Calculated properties

At the DFT-r2SCAN level, NaBi6O4(AsO4)4 [P-1] shows an EFG Vzz (Na) of -1.37 ×10²¹ V/m², a quadrupole asymmetry parameter for sodium of 0.80, an abs(CQ) for Na of 3.44 MHz and a highest Na NQR frequency of 1.89 MHz. According to DFT-r2SCAN, LaNi9Ge4 [I4/mcm] has an EFG Vzz (La) of 0.44 ×10²¹ V/m², a quadrupole asymmetry parameter for lanthanum of 0.00, an abs(CQ) for La of 2.20 MHz, a highest La NQR frequency of 0.472 MHz, an EFG Vzz (Ge) of -4.72 ×10²¹ V/m² and a quadrupole asymmetry parameter for germanium of 0.23. At the DFT-r2SCAN level, Ag5AmRa2S6 [C2/m] shows an EFG Vzz (Ra) of -5.18 ×10²¹ V/m² and a quadrupole asymmetry parameter for radium of 0.90. At the DFT-r2SCAN level, C5Ti5W [C2/m] shows an EFG Vzz (W) of -6.07 ×10²¹ V/m² and a quadrupole asymmetry parameter for tungsten of 0.89.